DFT results

monoclinic AlCsP2SeS6 (C2) by r2SCAN+rVV10 => hole effective mass at 10 degrees from the direction perpendicular to the ab plane 2.5 m_e, hole band mass in a direction inclined at 10° to [100] 2.6 m_e, b-axis hole mass m_h,b 2.7 m_e
monoclinic CrVO4 (chromium vanadium oxide) (C2/m) by r2SCAN+U => b-axis hole mass m_h,b 0.55 m_e, hole effective mass perpendicular to the bc plane 1.8 m_e, m_h* (∥ c) 6.5 m_e
Bi2ZnFeO6 (R3) by r2SCAN+U => effective mass of holes in the a–b plane 2.7 m_e, m_h* (∥ c) 4.9 m_e
Mn3Cr3V2O16 (P1) by r2SCAN+U => hole effective mass m_h* at 12° from the b* axis 5.1 m_e, hole band mass in a direction inclined at 12° to [100] 8.3 m_e, valence-band hole effective mass at an angle of 4° to c 20 m_e
monoclinic NaTlInCl3 (sodium thallium indium chloride) (P21/m) by r2SCAN+rVV10 => valence-band hole effective mass at an angle of 2° to c 0.17 m_e, b-axis hole mass m_h,b 2.3 m_e, hole effective mass at 2 degrees from the direction perpendicular to the bc plane 2.7 m_e
orthorhombic Sr2OIF (Cmme) by r2SCAN+rVV10 => m_h* (∥ a) 1.1 m_e, b-axis hole mass m_h,b 7.8 m_e
BaAg2F8 (I-4) by DFT (r2SCAN) => effective mass of holes in the a–b plane 41 m_e, m_h* (∥ c) 20 m_e
tetragonal RbBaPuO4 (rubidium barium plutonium oxide) (I4mm) by DFT (r2SCAN) => effective mass of holes in the a–b plane 3.0 m_e, m_h* (∥ c) 34 m_e
monoclinic Sr3Co2O6 (strontium cobalt oxide) (C2/c) by r2SCAN+U => hole effective mass at 32 degrees from the direction perpendicular to the bc plane 3.2 m_e, b-axis hole mass m_h,b 10 m_e, valence-band hole effective mass at an angle of 32° to c 16 m_e
trigonal Pr2GeBrCl (P3m1) by r2SCAN+rVV10 => effective mass of holes in the a–b plane 0.79 m_e, m_h* (∥ c) 11 m_e
Mn2SnO4 (Imma) by r2SCAN+U => m_h* (∥ a) 0.98 m_e, m_h* (∥ c) 32 m_e
rhombohedral CoInB2O6 (R-3) by r2SCAN+U => effective mass of holes in the a–b plane 3.5 m_e, m_h* (∥ c) 1.6 m_e
rhombohedral Cs5Rb3F8 (cesium rubidium fluoride) (R-3m) by DFT (r2SCAN) => effective mass of holes in the a–b plane 2.4 m_e, m_h* (∥ c) 2.4 m_e
monoclinic C7H6CdN4S2 (P21/c) by r2SCAN+rVV10 => m_h* at 23° from [101] 8.6 m_e, effective mass of holes in the plane normal to that direction 13 m_e
triclinic NpP2BrO8 (P-1) by DFT (r2SCAN) => hole band mass in a direction inclined at 17° to [100] 4.6 m_e, m_h* at 3° from [011] 6.9 m_e
tetragonal Ga2TeS4 (I4/m) by r2SCAN+rVV10 => effective mass of holes in the a–b plane 1.2 m_e, m_h* (∥ c) 0.78 m_e
SrGa2Se4 (I422) by r2SCAN+rVV10 => effective mass of holes in the a–b plane 0.71 m_e, m_h* (∥ c) 1.1 m_e
orthorhombic MgAl2O4 (magnesium aluminum oxide) (Cmcm) by DFT (r2SCAN) => m_h* (∥ a) 0.73 m_e, m_h* (∥ c) 5.2 m_e, b-axis hole mass m_h,b 28 m_e
C11H11F2NO3 (P21) by r2SCAN+rVV10 => m_h* (∥ a) 1.6 m_e
monoclinic V2RbO6H (C2/c) by DFT (r2SCAN) => hole effective mass at 19 degrees from the direction perpendicular to the bc plane 7.3 m_e, valence-band hole effective mass at an angle of 19° to c 26 m_e, b-axis hole mass m_h,b 48 m_e
trigonal KP3O8 (P-3) by DFT (r2SCAN) => effective mass of holes in the a–b plane 3.6 m_e, m_h* (∥ c) 2.8 m_e
rhombohedral Sc3O7P (R3m) by DFT (r2SCAN) => effective mass of holes in the a–b plane 3.8 m_e, m_h* (∥ c) 2.6 m_e
hexagonal Al3BC3 (P63cm) by DFT (r2SCAN) => effective mass of holes in the a–b plane 1.7 m_e, m_h* (∥ c) 0.85 m_e
Bi4Se5S (C2/m) by r2SCAN+rVV10 => b-axis hole mass m_h,b 0.49 m_e, valence-band hole effective mass at an angle of 4° to c 0.79 m_e, hole effective mass at 4 degrees from the direction perpendicular to the bc plane 2.4 m_e